Computed values

Crystal & Symmetry & System & Theory & Remark & Result \\
\hline
zircon-type O4SiZr & - & barium replacing zirconium, using elemental reference phases for the atomic chemical potentials & HSE06 & a hybrid suits this metal reservoir poorly; not checked against measurements & formation energy with the Fermi level at midgap 6.54 eV; energetically most favorable charge state, Fermi level halfway between VBM and CBM -2 e; defect formation energy at the valence band maximum (q = 0) 10.97 eV; defect formation energy at the valence band maximum (q = -1) 11.81 eV; defect formation energy at the valence band maximum (q = -2) 13.00 eV \\
amorphous In-Ga-Zn-O (In:Ga:Zn = 1:1:2) & - & Zn atom (bonded to 4 O; 2.40 Å from the defect) at interstitial H (charge -1; as a hydroxyl; nearest metals Zn at 2.4 Å, Zn at 2.5 Å, Zn at 2.5 Å, Ga at 2.5 Å and Zn at 2.9 Å) & r2SCAN & such values missed their lab check; a learned potential made the glass; it may ionize in a larger cell; metals trap two of the electrons, and in HSE06 such forms are almost never as stable as charge +1 & ⁶⁷Zn NQCC (C_Q) -17.8 MHz; asymmetry parameter of the nuclear quadrupole interaction 0.75 \\
bare β-Si3N4 (0001) surface & - & Si atom (bonded to 4 F, and to N of the surface) of intact adsorbed SiF4, θ = 0.67 nm⁻² & PBEsol ΔSCF on r2SCAN+rVV10 geometries & its lab check passed, but had no case like this; the surface is metastable, as it has a lower form; partly dissociated, with a bond stretched by over 18%; at best metastable, as a reacted form is lower & Si 2p3/2 binding energy (referenced to the vacuum level of the adsorbate-free surface, calibrated to one measured line) 110.48 eV; silicon 2p3/2 core-electron binding energy shift (ΔCEBE) from the same level in the substrate 3.75 eV \\
Si0.5Ge0.5(100)-(2×1):Cl surface with one Cl bonded to each dimer atom & - & one impact of a neutral 25 eV Ar atom, normal incidence at 0 K, aimed 0.1 Å off the highest Si, the path missing an Cl 1.9 Å above the top by 0.64 Å and a top-level Si by 0.10 Å, z measured downward from the host's highest atom, negative above it & r2SCAN molecular dynamics & one trajectory, not a mean & instantaneous depth of the bombarding particle 1.2 fs into the trajectory -5.56 Å; instantaneous depth of the bombarding particle 7.1 fs into the trajectory -4.91 Å; instantaneous depth of the bombarding particle 13 fs into the trajectory -4.26 Å; instantaneous depth of the bombarding particle 19.3 fs into the trajectory -3.62 Å; instantaneous depth of the bombarding particle 25.6 fs into the trajectory -3.13 Å; instantaneous depth of the bombarding particle 29.6 fs into the trajectory -2.95 Å \\
baddeleyite (O2Zr) & - & aluminum replacing zirconium neighboring calcium replacing zirconium, charge -3, atom: Ca with 7 O at 2.22 to 2.49 Å, part of the defect & PBEsol ΔSCF on r2SCAN geometries & such values missed their lab check, which had only other elements & Ca 2p BE shift referenced to the calcium-on-zirconium defect with charge -2 0.14 eV \\
reaction 7/4 TiI4(g) + 4 Si2Cl6(g) → TiSi(s) + 3/4 TiCl4(g) + 7 SiCl3I(g) & - & - & rev-vdW-DF2 & this method missed its lab check, putting depositions too far uphill & ΔE_rxn (electronic) 0.49 eV; free energy change of the reaction at 200 °C, 1 bar of each gas -0.94 eV; free energy change of the reaction at 300 °C, 1 bar of each gas -1.20 eV; free energy change of the reaction at 400 °C, 1 bar of each gas -1.45 eV \\
Ru(C6H6)(tmm) adsorbed on Ru(0001) precovered with 3.1 tmm per nm² & - & 1.59 nm² cell, tmm: trimethylenemethane & rev-vdW-DF2 & - & net charge of the adsorbed species by Bader analysis 0.00 e; work function change upon adsorption, ΔΦ -0.22 eV; highest harmonic wavenumber of the adsorbate 3118 cm-1 \\
Ge(100)-(2×1), with one SH and one H on each dimer, and every SH on the same side of the row & - & reaction S-H* + AlMe3 → S-AlMe2* + CH4 (first ligand exchange), 1.28 nm² cell & rev-vdW-DF2//r2SCAN+rVV10 & r2SCAN+rVV10 missed its lab check on barriers & Ea from the adsorbed state 0.53 eV; TS energy vs. separated reactants -0.19 eV; reverse reaction barrier relative to the adsorbed product state 1.92 eV; overall energy barrier including desorption (largest rise from any state to a later one) 0.53 eV \\
monoclinic HfO2 & P21/c & sulfur replacing oxygen neighboring a copper interstitial, charge -1, on the O site with 3 Hf at 2.04 to 2.14 Å, atom: Hf with 6 O at 2.13 to 2.36 Å, 1 S at 2.38 Å and 1 Cu at 2.65 Å, 2.2 Å from the defect & r2SCAN ΔSCF & such values missed their lab check, which had only other elements; the frozen core may make Hf's shifts 10 to 20% too large & Hf 4f binding energy shift with respect to the pristine bulk -1.41 eV; initial-state term of ΔEB(Hf 4f) (defective minus perfect crystal) -0.80 eV; final-state contribution to the Hf 4f core-level shift relative to the perfect crystal -0.61 eV \\
amorphous In-Ga-O with In:Ga = 1:2 & - & O atom (bonded to 2 In and 1 Ga; 2.81 Å from the defect) at an O vacancy (charge 0; the missing O was bonded to 2 In and 2 Ga; nearest metals In at 1.8 Å, Ga at 2.1 Å, Ga at 2.1 Å, In at 2.6 Å and Ga at 3.3 Å) & r2SCAN & such values missed their lab check; a learned potential made the glass & ¹⁷O quadrupole coupling constant (C_Q) 4.41 MHz; asymmetry parameter of the nuclear quadrupole interaction 0.19 \\
acid dissociation [Co(C2H5O7P2)(H2O)3] ⇌ [Co(C2H4O7P2)(H2O)3]⁻ + H⁺ in water & - & ligand, in any protonation state: 1-hydroxyethane-1,1-diphosphonate & ωB97M-V/SMD//B3LYP-D4 with 12 explicit outer waters & this method missed its lab check; the method's mean absolute error on like measurements is 1.6 log units; a ligand is largely a radical, so the oxidation state is only formal & pK_a at 25 °C 0.0; standard molar Gibbs energy of reaction at 25 °C 0.2 kJ/mol \\
a-SiO2 (4.1 OH/nm²) & - & band of the symmetric Si-O stretch of OH bonded to Si (one mode per cell) at the reacting site after the step O-H* + SiMe3Cl → O-SiMe3* + HCl, in-plane cell area of 1.5 nm² & rev-vdW-DF2 & one small patch, and a learned potential made the glass; the product may have lower forms & mean internuclear distance r of the bonds taking part in the stretch 1.636 Å \\